DFT-PBEsol predicts that a (111)-oriented surface of cubic intermetallic Co<sub>3</sub>Fe in Pm-3m, No. 221 (t<sub>film</sub> = 8.0 Å) has an average nearest-neighbor distance of 2.421 Å, a distance between the top and bottom atomic planes of the slab of 6.077 Å and a closest atom–atom distance of 2.410 Å.
DFT-PBEsol gives a (010)-oriented surface of monoclinic GeSiO<sub>4</sub> in Pc, No. 7 (t<sub>film</sub> = 7.1 Å) an average nearest-neighbor distance of 1.628 Å, a distance between the top and bottom atomic planes of the slab of 6.193 Å and a closest atom–atom distance of 1.621 Å.
DFT-PBE predicts that the (110) surface of Fe2PtNi in Pmmm (6.4 Å film) has an average nearest-neighbor distance of 2.523 Å, a distance between the top and bottom atomic planes of the slab of 4.349 Å and a closest atom–atom distance of 2.486 Å.
DFT-PBEsol gives a (001)-oriented surface of body-centered cubic Ta (t<sub>film</sub> = 4.9 Å) an average nearest-neighbor distance of 2.722 Å, a distance between the top and bottom atomic planes of the slab of 2.853 Å and a closest atom–atom distance of 2.722 Å.